Calculations on NaVN$_2$ (space group C2/c) with r²SCAN+rVV10 yield a formation enthalpy of -0.75 eV/atom.
With DFT (r2SCAN), we obtain for CeAu6Sb (space group Fm-3m, #225) a formation enthalpy of -0.12 eV/atom.
With DFT (r2SCAN), we obtain for RbLaBe$_4$P$_4$ (space group P4/mmm) (without spin polarization) a formation enthalpy of -0.74 eV/atom.
Calculations on TaW (space group Pm-3m) with DFT-PBE yield a formation enthalpy of -0.10 eV/atom.
Calculations on KLiB$_2$O$_3$F$_2$ (space group R32) with hybrid DFT (HSE06) yield a formation enthalpy of -2.67 eV/atom.
Calculations on Li3TcO5 (space group Cc) with DFT (r2SCAN) yield a formation enthalpy of -1.88 eV/atom.
With r²SCAN+rVV10, we obtain for Tl$_3$HgTeO$_5$ (space group P$\bar{1}$) a formation enthalpy of -0.87 eV/atom.
Calculations on VCoB (space group Pnma) with DFT-PBE yield a formation enthalpy of -0.55 eV/atom.
Calculations on BaAgIn (space group P$\bar{6}$m2) with DFT (r2SCAN) yield a formation enthalpy of -0.41 eV/atom.
With hybrid DFT (HSE06), we obtain for Lu$_2$HgF$_8$ (space group C2/m) a formation enthalpy of -3.43 eV/atom.
With DFT (r2SCAN), we obtain for YBeC2 (space group Pbam) a formation enthalpy of -0.24 eV/atom.
Calculations on Y4Pt7Al6 (space group Im-3m) with DFT-PBE yield a formation enthalpy of -1.13 eV/atom.